Simulation summary

According to PBE, the antifluorite Na2Se (110) surface (4.8 Å thin film) has an E_vac − E_CBM of 2.28 eV.

According to HSE06, trigonal CdZn5S3Se3 (space group P3m1, #156) has a calculated largest energy gap near the Fermi level of 1.894 eV and a calculated gap between the highest occupied and lowest unoccupied levels of 1.894 eV.